DFT results

- Mg4P6N12S (space group I-43m), N vacancy: r²SCAN with HSE06 band edges (3+/1+) charge transition level above the VBM 0.57 eV, (3+/1+) charge transition level below the CBM 5.78 eV, (1+/0) charge transition level above the VBM 3.14 eV, (1+/0) charge transition level below the CBM 3.21 eV, (0/1-) charge transition level above the VBM 3.35 eV, (0/1-) charge transition level below the CBM 3.00 eV
- GaP3O9 (space group P21/c), (011) surface, ending in half a plane of Ga2O6 over P, from the bulk band edges: hybrid DFT (HSE06) ionization potential 9.63 eV
- TiPt8 (space group I4/mmm), dilute Sn solute: DFT (r2SCAN) (remark: it replaces Ti; with a chemical potential of -4.39 eV for the replaced atom) solution energy relative to the elemental solute -1.43 eV
- LaFeRhGe2(103) surface (space group I-4m2), Rh-terminated, with Ge beneath: DFT (r2SCAN) work function φ 4.04 eV